Calculated properties

## ordered In0.75Al0.25As in P-43m, #215, point defect Li_Al, alloy with an ordered atomic arrangement
r2SCAN+rVV10 results
remark: this charge state isn't settled
r_min(Li–As), charge state q = -1: 2.44 angstrom
lithium displacement from the lattice site in the -1 charge state: 0.05 angstrom

## alpha-As2Se3, point defect Li_i
DD-RSH-CAM results
remark: this charge state isn't settled
r_min(Li–As), charge state q = -1: 2.53 angstrom